Calculated properties

PBEsol gives Al3InPSb3 [Pm] a mixing energy relative to Al<sub>4</sub>PSb<sub>3</sub> and In<sub>4</sub>PSb<sub>3</sub> in the R3m structure of -4.523 meV/atom.

HSE06 predicts that In<sub>5</sub>Al<sub>3</sub>P<sub>2</sub>Sb<sub>6</sub> [No. 6] (remark: doubtful: it includes the strain energy of another functional's geometry) has a mixing energy relative to Al<sub>4</sub>PSb<sub>3</sub> and In<sub>4</sub>PSb<sub>3</sub> in the R3m structure of 12.19 meV/atom.